Computed values

| compound | case | theory | average electron effective mass [m_e] |
|---|---|---|---|
| In5GaTe2Se4 | sheet, +3% biaxial strain in its plane | PBEsol | 0.17 |